First-principles data

When tetragonal Ta3Mo2 in No. 139 is calculated with r2SCAN, the ρ(300 K) is 10 μΩ·cm.
When triclinic SrCl4 in No. 2 is calculated with PBEsol, the atomic volume is 29 A^3/atom.
When Ga3AlP2Sb2 in R3m (+2.4% uniaxial strain along [11-20]) is calculated with PBEsol, the minimum optical phonon frequency ω_min at the Γ point (imaginary modes negative) is 38.51 cm⁻¹.
When tetragonal ZnTi2Mo in No. 123 is calculated with PBEsol, the atomic volume is 15 A^3/atom.
When monoclinic HgZn3S2Se2 in No. 6 is calculated with PET-MAD-S 1.6 (machine-learned potential), the atomic volume is 23 A^3/atom.
When tetragonal Ba3TiSe5 in No. 140 is calculated with EV93 (remark: doubtful), the average electron effective mass is 2.46 m₀.
When tetragonal LaTi2GaC in No. 123 is calculated with SCAN+rVV10, the net magnetic moment μ is 0.3 μ_B/atom.
We ran LDA on AlB2-type ZrB2 (-2.4% uniaxial strain along [1-100]) and found that its density of states within about 0.2 eV of the Fermi energy is 0.093 states/eV per atom, its strain energy is 10.61 meV/atom and its uniaxial stress (tension positive) is -14.48 GPa.
We ran PBEsol on KMg2BO3Br2 in R32 and found that its one-third of the trace of the high-frequency dielectric tensor is 2.422, its zero-frequency electronic refractive index (directional average) is 1.556 and its birefringence (ne − no) is 0.002.
When monoclinic HfSn2GeO8 in No. 12 is calculated with r2SCAN, the ρ is 7.433 g/cm^3, the average nearest-neighbor distance ⟨dNN⟩ is 1.967 Å, the unit cell dimension a is 9.310 Å, the b-axis lattice constant is 6.283 Å, the length of lattice vector c is 4.709 Å and the lattice parameter β (conventional cell) is 90.15 °.
We ran r2SCAN on PtPdNi2Si2 in P4mm (+0.8% uniaxial strain along [001]) and found that its phonon contribution to the basal-plane electrical resistivity at 300 K is 10.66 μΩ·cm, its ρph(300 K) along c is 13.72 μΩ·cm, its λ is 0.126 and its electron mean free path at 300 K is 25.13 nm.
When trigonal Cu3Sc3SeS5 in No. 157 is calculated with r2SCAN (remark: doubtful), the average electron effective mass is 1.28 m₀.
We ran PBEsol on elpasolite Cs2KAlF6 (remark: without LO-TO splitting) and found that its top zone-centre optical mode is 548 cm⁻¹.
We ran HSE06 on monoclinic MgCdSnSeS2 in No. 8 and found that its ΔE_mix vs. P3m1 MgCdSnS3 and P3m1 MgCdSnSe3 is 5.545 meV/atom.
We ran rVV10 on orthorhombic LuScS2Cl2 in No. 25 and found that its atomic volume is 24 A^3/atom.
We ran DSH on rhombohedral NaLuS2 in No. 166 and found that its calculated band gap Eg is 4.0 eV.